According to r2SCAN, CuGa3As2Se2 [P-4m2] has a vibrational Helmholtz free energy at 50 K of 31 meV atom⁻¹, a vibrational Helmholtz free energy at 100 K of 26 meV atom⁻¹, a vibrational Helmholtz free energy at 200 K of 7 meV atom⁻¹, a vibrational Helmholtz free energy at 298 K of -24 meV atom⁻¹, a vibrational Helmholtz free energy at 600 K of -160 meV atom⁻¹ and a vibrational Helmholtz free energy at 1000 K of -400 meV atom⁻¹.